Calculated properties

Crystal; Space group; Theory; Ionisation energy of the most stable surface (G₀W₀) [eV]; E_vac − E_CBM (G_0W_0) [eV]
LaTeCl (111); P4/nmm; band alignment in G0W0 (on r2SCAN's bands); 5.18; 3.58
LiSb2AsO8 (100); Cmmm; band alignment in G0W0 (on r2SCAN's bands); 9.49; 6.41
TlAs4O6Br (0001); P6/mmm; band alignment in G0W0 (on r2SCAN's bands); 7.63; 2.37
monoclinic SrCrO4 (010); -; band alignment in G0W0 (on r2SCAN's bands); 8.71; 3.43
KAs4O6I (0001); P6/mmm; band alignment in G0W0 (on r2SCAN's bands); 7.33; 2.81